1. ordered CdSe₀.₂Te₀.₈ (space group Imm2): DFT (PBEsol) energy of formation -0.4 eV/atom
2. Ti3TaN2 (space group Imm2): DFT (PBEsol) energy of formation -1.3 eV/atom
3. HfMoInN (hafnium molybdenum indium nitride) (space group P3̄m1): DFT (r2SCAN) energy of formation -0.6 eV/atom
4. GaAl₂BAs₄ (space group Pm): hybrid DFT (HSE06) energy of formation -0.3 eV/atom
5. HgP₂ (mercury phosphide) (space group P6₃/mmc): HISS+SOC (remark: doubtful: it relaxed to a cell whose proportions differ from the given one's by over 8%) lowest optical phonon at the zone centre (negative if imaginary) 10.75 cm⁻¹
6. Re2CoGa (space group F-43m): SevenNet-l3i5 (machine-learned potential) lowest optical phonon at the zone centre (negative if imaginary) 77.36 cm⁻¹
7. ordered In₀.₅Ga₀.₅Al₂PBi₂ (space group Cm): rev-vdW-DF2 volume 29 Å³/atom
8. SnFBr (space group C2/m): hybrid DFT (HSE06) theoretical band gap 3.1 eV